According to DFT-r2SCAN, Mn3Fe2Ge2Si (Cm) has a cell volume per atom of 14 Å³ per atom. According to r2SCAN+rVV10, Mo1 S6 Ta3 (P63/mcm) has a maximum on-site magnetic moment of 1.44 μB, a magnetisation μ_0M of 0.00 T, a magnitude of the spin polarisation P at the Fermi energy of 0.00 % and a ferromagnetic stabilization energy relative to the lowest competing magnetic order of -7 meV per magnetic atom. At the DFT-r2SCAN level, zinc-blende GaAs (F-43m) shows an electronic part of the relative permittivity at the r²SCAN level of 11.64. Experimentally, it has an electronic permittivity of 10.9 (cubic). According to DFT-r2SCAN, Be1 Ge1 N40 Si29 (Pm) has a K_0 of 247 GPa. At the r2SCAN+U level, CrSb2O6 (C2/c) shows a weighted surface energy of the Wulff shape of 0.82 J/m2, a percentage area of the main crystallographic form in the equilibrium habit of 51 %, a flatness of the minimum-surface-energy crystal shape of 2.12, an elongation of the equilibrium crystal shape of 1.22 and a formation energy of a 5 nm nanoparticle of -1.755 eV per atom. According to DFT-r2SCAN, Al1 Ga7 Li5 Na1 Sb2 Te12 (P1) has a shear modulus G of 16 GPa. At the RPBE level, the Ag1 Lu1 Ni4 (111) surface (F-43m) shows a DFT-RPBE adsorption energy E_ad of molecularly adsorbed NH3 of -0.23 eV. According to r2SCAN with the RPA's correction, a neutral palladium vacancy defect in Pd2 Ta1 (Immm) has a formation energy of a neutral Pd vacancy including the random phase approximation correction of 2.80 eV. At the DFT-r2SCAN level, Cu3AsTe4 (P63mc) shows a cell volume per atom of 26 Å³ per atom. According to r2SCAN+rVV10, Au1 O3 Sr2 (C2/m) has a shear modulus G of 40 GPa and a Young's modulus E of 106 GPa. According to r2SCAN+rVV10, Y5GaTe4 (I4/m) has a mass density of 5.97 g/cm³, a decomposition energy ΔE_d (compound minus competing phases) of 7 meV/atom, an E_coh per atom of 4.94 eV per atom and an electronic DOS g(E_F) of 0.36 per eV per atom. At the DFT-r2SCAN level, the Ni2 Pt3 (103) surface (I4/mmm) shows an E_surf of 2.0 J/m2.